DFT results

According to DFT (PBEsol), a neutral Zr-on-Co antisite (ZrCo) in Hf2Zr2Co2In5 [P2/m, #10] (supercell of 33 atoms) has a DOS near EF (about ±0.4 eV) of 0.621 states/eV per atom. At the hybrid DFT (HSE06) level, a substitutional Pt impurity at the Mo site (PtMo) in γ-MoC [P-6m2, #187] (site fraction 1/18) shows a DOS near EF (about ±0.4 eV) of 0.189 states/eV per atom.